Simulation summary

Within r²SCAN, a neutral Te vacancy (site 7 of 8) in Ge2BiSb3Te8 (Cm) (42-atom cell) is found to have a computed largest energy gap near the Fermi level of 0.399 eV and a computed highest occupied to lowest unoccupied eigenvalue gap of 0.399 eV.

A 2D sheet of B₂S₂O₉ was studied in HSE12s, where its computed largest energy gap near the Fermi level equals 9.553 eV and its computed highest occupied to lowest unoccupied eigenvalue gap equals 9.553 eV.

Within HSE, a neutral aluminum vacancy defect (next to 4 Sb) in InAl₃P₂Sb₂ (P3m1, no. 156) (32-atom simulation cell) is found to have a computed largest energy gap near the Fermi level of 0.373 eV and a computed highest occupied to lowest unoccupied eigenvalue gap of 0.000 eV.

Within SG4, fluorine incorporated on the oxygen sublattice (site 1 of 3) in SrGa₂O₄ (Ama2, no. 40) (1 out of 24) is found to have a computed largest energy gap near the Fermi level of 2.700 eV and a computed highest occupied to lowest unoccupied eigenvalue gap of 0.000 eV. Experimentally, undoped SrGa2O4 (phase not stated) has an optical gap of 4.7 eV (optical absorption).

Be₅Zn₅S₈Te₂ (Cm, no. 8) was studied in DD-r2SCANH, where its computed largest energy gap near the Fermi level equals 2.332 eV and its computed highest occupied to lowest unoccupied eigenvalue gap equals 2.332 eV.

Within r2SCAN+rVV10, bismuth incorporated on the yttrium sublattice in Y₃ScO₆ (R3̄, no. 148) (1 out of 12) is found to have a computed largest energy gap near the Fermi level of 4.229 eV and a computed highest occupied to lowest unoccupied eigenvalue gap of 4.229 eV.

Cs₂NbOCl₅ (I4mm, no. 107) was studied in HSE, where its computed largest energy gap near the Fermi level equals 3.472 eV and its computed highest occupied to lowest unoccupied eigenvalue gap equals 3.472 eV.

Ca₄PdO₆ (R3̄c, no. 167) was studied in GGA-PBEsol, where its computed largest energy gap near the Fermi level equals 1.879 eV and its computed highest occupied to lowest unoccupied eigenvalue gap equals 1.879 eV.